PBE gives In3GaSe3S3 (space group P1) an energy of mixing from In3GaS6 and In3GaSe6 in the R3 structure of 5.780 meV/atom.